DFT results

1. AgGaO2 (silver gallium oxide) in P3m1: GGA-PBEsol (remark: doubtful) average DOS within approximately ±0.4 eV of the Fermi level 0.184 states/eV per atom